First-principles data

hydroxyl-covered monoclinic ZrO2(-111) with a bridging OH density of 4.5 × 10¹⁴ cm⁻², surface Zr atom (bonded to 6 O, and to O of the adsorbate; 1.8 Å below the adsorbate-free surface's top heavy atom) beside the adsorbed product of the step OH* + MeSO3H → O3SMe* + H2O, 0.75 nm⁻² coverage / r2SCAN ΔSCF on r2SCAN+rVV10 geometries (remark: its lab check passed, but had no case like this; the product may have lower forms; less sure for a transition metal in a compound) / Zr 3d5/2 binding energy shift relative to the substrate peak 0.23 eV / initial-state component of the Zr 3d5/2 binding energy shift with respect to the substrate line 0.16 eV / ΔBE_final(Zr 3d5/2) vs. substrate peak 0.07 eV